indium(I) iodide, (010) slab, ~12 Å thick, outermost In replaced by K; r²SCAN; E_vac − E_CBM 1.83 eV
zinc-blende SiGe in F-43m, (110) surface, 3.9 Å film, hydrogen-capped; LAK; E_vac − E_CBM 2.53 eV
rhombohedral ordered Mg0.5Cd0.5S0.5Te0.5(11-20) in R3m, #160, 4.3 Å slab; HSE06; E_vac − E_CBM 3.11 eV
rhombohedral ordered InTe0.5Se0.5 in R3m, #160, freestanding sheet, 3L; r²SCAN+D4 (remark: doubtful); E_vac − E_CBM 4.14 eV